Computed values

Task: estimate the WC result for a (110)-oriented surface of orthorhombic Nb2RhGa in No. 47 (film thickness 6.9 Å) (remark: doubtful: it includes the strain energy of another functional's geometry).
Answer: γ_surf 1.99 J/m^2

Task: estimate the WC result for a (001)-oriented surface of rock salt AgCl in No. 225 (film thickness 10.9 Å) (remark: doubtful: it includes the strain energy of another functional's geometry).
Answer: γ_surf 0.21 J/m^2

Task: estimate the PBE result for a (110)-oriented surface of cubic FeAl in No. 221 (film thickness 16.3 Å).
Answer: γ_surf 1.89 J/m^2

Task: estimate the RPBE result for a (110)-oriented surface of tetragonal CuInTe2 in No. 122 (film thickness 8.7 Å).
Answer: γ_surf 0.22 J/m^2

Q: What does r²SCAN give for a (10-10)-oriented surface of α-Li3N (film thickness 15.6 Å) (remark: doubtful: it includes the strain energy of another functional's geometry)?
A: The γ_surf is 0.56 J/m^2.

Task: estimate the PBE result for the (110) surface of W2GeSi3 in P4mm (4.6 Å film).
Answer: γ_surf 2.00 J/m^2

Task: estimate the PBE+D3(BJ) result for a (110)-oriented surface of orthorhombic tridymite (SiO2) in No. 20 (film thickness 4.4 Å).
Answer: γ_surf 0.84 J/m^2
As measured, SiO2 (amorphous) has a mean surface energy of 0.26 J/m² (296 K, total surface energy, anhydrous, heat of solution).

Task: estimate the PBEsol result for a (111)-oriented surface of L12-ordered PtFe3 (film thickness 4.3 Å) (remark: doubtful: it includes the strain energy of another functional's geometry).
Answer: γ_surf 2.48 J/m^2

Q: What does PBE give for a (010)-oriented surface of orthorhombic TiVO4 in No. 65 (film thickness 9.9 Å)?
A: The γ_surf is 0.37 J/m^2.

Task: estimate the PBE result for a (001)-oriented surface of anatase-type SnO2 in No. 141 (film thickness 15.6 Å).
Answer: γ_surf 1.39 J/m^2

Q: What does PBEsol give for a (11-20)-oriented surface of rhombohedral RhPt in No. 166 (film thickness 6.8 Å)?
A: The γ_surf is 2.49 J/m^2.

Task: estimate the PBEsol result for a (001)-oriented surface of tetragonal ZrGeO4 in No. 88 (film thickness 10.5 Å).
Answer: γ_surf 1.10 J/m^2

Task: estimate the PBE result for a (110)-oriented surface of B3 MgTe (film thickness 6.9 Å).
Answer: γ_surf 0.33 J/m^2

Task: estimate the PBE result for a (100)-oriented surface of orthorhombic ordered Hg0.8Zn0.2Te in No. 44 (film thickness 4.5 Å) (remark: doubtful: it includes the strain energy of another functional's geometry).
Answer: γ_surf 0.06 J/m^2

Q: What does PBEsol give for a (001)-oriented surface of pyrite-type MgF2 (film thickness 10.0 Å) (remark: doubtful: it includes the strain energy of another functional's geometry)?
A: The γ_surf is 0.85 J/m^2.

Task: estimate the r²SCAN result for the (101) surface of ThCr2Si2-type BaRh2As2 in I4/mmm (7.7 Å film).
Answer: γ_surf 0.79 J/m^2

Q: What does r²SCAN give for a (010)-oriented surface of monoclinic HfZr2N3 in No. 12 (film thickness 9.6 Å) (remark: doubtful: it includes the strain energy of another functional's geometry)?
A: The γ_surf is 2.87 J/m^2.

Q: What does PET-MAD-S 1.6 (machine-learned potential) give for the (11-20) surface of TaMoC2 in P-6m2 (4.4 Å film)?
A: The γ_surf is 3.28 J/m^2.

Task: estimate the EAM (force field) result for a (10-10)-oriented surface of trigonal TaW2 in No. 164 (film thickness 15.8 Å).
Answer: γ_surf 2.83 J/m^2

Q: What does PBE give for a (100)-oriented surface of β-GaAlO3 in No. 12 (film thickness 11.9 Å)?
A: The γ_surf is 0.42 J/m^2.

Q: What does PBE give for the (11-20) surface of LiNbO3-type ZnGeO3 in R3c (5.1 Å film)?
A: The γ_surf is 0.87 J/m^2.

Task: estimate the RPBE result for a (0001)-oriented surface of hexagonal Ru3Ga in No. 194 (film thickness 8.7 Å) (remark: doubtful: it includes the strain energy of another functional's geometry).
Answer: γ_surf 1.43 J/m^2

Q: What does SevenNet-0 (machine-learned potential) give for a (010)-oriented surface of orthorhombic Au2O3 in No. 43 (film thickness 12.8 Å)?
A: The γ_surf is 0.69 J/m^2.

Q: What does LAK give for the (001) surface of AgO in I41/a (11.5 Å film) (remark: doubtful: it includes the strain energy of another functional's geometry)?
A: The γ_surf is 0.87 J/m^2.

Q: What does PET-OMat-S (machine-learned potential) give for a (100)-oriented surface of rutile-type CrO2 (film thickness 8.8 Å)?
A: The γ_surf is 1.21 J/m^2.

Task: estimate the PET-MAD-S 1.6 (machine-learned potential) result for a (100)-oriented surface of orthorhombic SrCaGe in No. 62 (film thickness 8.2 Å).
Answer: γ_surf 0.72 J/m^2

Task: estimate the PET-OMAD-S (machine-learned potential) result for a (100)-oriented surface of tetragonal Al3PAs2 in No. 119 (film thickness 8.0 Å).
Answer: γ_surf 0.84 J/m^2

Q: What does PET-MAD-S 1.6 (machine-learned potential) give for a (11-20)-oriented surface of trigonal Mg2PCl in No. 156 (film thickness 5.9 Å)?
A: The γ_surf is 0.75 J/m^2.

Task: estimate the rSCAN result for the (100) surface of Mg5Se2Te3 in C2/m (18.3 Å film) (remark: doubtful: it includes the strain energy of another functional's geometry).
Answer: γ_surf 0.36 J/m^2

Q: What does PET-OMat-S (machine-learned potential) give for a (11-20)-oriented surface of CuPt-ordered GaP0.5As0.5 in No. 160 (film thickness 8.0 Å)?
A: The γ_surf is 0.61 J/m^2.

Q: What does PBEsol give for a (11-20)-oriented surface of trigonal Ge3C in No. 156 (film thickness 7.2 Å)?
A: The γ_surf is 0.58 J/m^2.

Q: What does LDA give for the (10-10) surface of wurtzite MgO in P63mc (11.5 Å film) (remark: doubtful: it includes the strain energy of another functional's geometry)?
A: The γ_surf is 1.55 J/m^2.
Experiment gives MgO (Fm-3m) a mean surface energy of 1 J/m² (298 K, in vacuum).